Calculations on an O atom (bonded to 2 Ga and 1 Zn; 3.51 Å from the defect) at interstitial H (charge -1; as H on metal; nearest metals In at 1.9 Å, In at 2.0 Å, Zn at 2.2 Å, Ga at 3.2 Å and Zn at 3.3 Å) in InGaZnO4 in a low-density amorphous state at 5.53 g/cm³ with r2SCAN (remark: such values missed their lab check; a learned potential made the glass; usually not the lowest form at this charge) yield a ¹⁷O quadrupolar coupling constant C_Q of 5.36 MHz and an asymmetry parameter η of the electric field gradient tensor of 0.69.